First-principles data

We ran HSE on Ag on Si's site in 3C-SiC (F-43m) (net spin 3 μB at charge 0 and 2 μB at charge -1) (remark: the spin is unsure; such energies were too low in their lab check) and found that its vertical emission energy if radiative (electron capture at charge 0) is 0.38 eV, its vertical photoionization energy (electron release from charge -1) is 0.88 eV, its vertical emission energy if radiative (hole capture at charge -1) is 1.34 eV and its vertical photoionization energy (hole release from charge 0) is 1.85 eV.